First-principles data

- CsAcTe₂(112̄0) surface in R3̄m, rhombohedral, slab thickness = 4.8 Å: HSE ionisation energy 5.24 eV
- InSnCrF6 in P3, sheet, 1 layer: HSEsol (remark: doubtful) ionisation energy 8.73 eV
- PtPd₂Te₃Se₃, 2D slab: HSE12 (remark: doubtful) ionisation energy 5.10 eV
- clinopyroxene CaFeGe₂O₆(001) surface, slab thickness = 10.4 Å: GGA-PBEsol ionisation energy 3.48 eV
- ScIn₂N₃(112̄0) surface in P3m1, trigonal, slab thickness = 3.5 Å: r²SCAN ionisation energy 4.59 eV
- MgZnS2 in Pmc21, (010) surface, 13.5 Å film: sX-LDA ionisation energy 6.84 eV
- RbErO2 in R-3m, (11-20) surface, 6.9 Å film: GGA-PBEsol ionisation energy 2.75 eV
- ZnInNO(100) surface in Pca2₁, orthorhombic, slab thickness = 11.7 Å: r²SCAN ionisation energy 5.51 eV
- Ba2MgH6 in Fm-3m, (111) surface, 4.6 Å film: r²SCAN ionisation energy 4.12 eV
- BaPdO3 in C2/m, (010) surface, 8.4 Å film: r²SCAN ionisation energy 5.15 eV
- YScN₂(010) surface in C2/m, monoclinic, slab thickness = 5.0 Å: HSE03 ionisation energy 2.98 eV
- Zn4STe3 in I-42m, (100) surface, 5.9 Å film: PBEsol+D3 ionisation energy 5.55 eV
- MgSnSi₂O₆ in R3, rhombohedral, 2D slab, 2-layer-thick film: r²SCAN-L (remark: doubtful) ionisation energy 3.57 eV
- CrAlF₆(112̄0) surface in R3̄, rhombohedral, slab thickness = 12.4 Å: r²SCAN+rVV10 ionisation energy 8.45 eV
- Ga2SeS in Imm2, sheet, 1 layer: r²SCAN+D3(BJ) ionisation energy 6.23 eV
- PbO₂(001) surface in C2/m, monoclinic, slab thickness = 8.4 Å: HSE ionisation energy 8.50 eV
- At₂Br in C2, monoclinic, 2D slab, 1L nanosheet: TASK ionisation energy 6.16 eV
- CeSn(101̄0) surface in P6₃/mmc, hexagonal, slab thickness = 7.5 Å: r²SCAN ionisation energy 4.23 eV
- CuIn2Se3Cl in Cm, (010) surface, 6.1 Å film: r²SCAN+D3(BJ)-ATM ionisation energy 5.62 eV
- K2HOCl in P21/m, (100) surface, 12.1 Å film: HSE ionisation energy 5.53 eV
- LiAlTe2 in I-42d, (110) surface, 15.7 Å film: HISS ionisation energy 6.52 eV
- UCu2P2 in P-3m1, (11-20) surface, 7.7 Å film: HSE ionisation energy 4.14 eV
- YSc4N5 in C2/m, (100) surface, 13.9 Å film: GGA-PBEsol ionisation energy 3.85 eV
- AlGeP(112̄0) surface in P3m1, trigonal, slab thickness = 9.8 Å: GGA-PBEsol ionisation energy 5.10 eV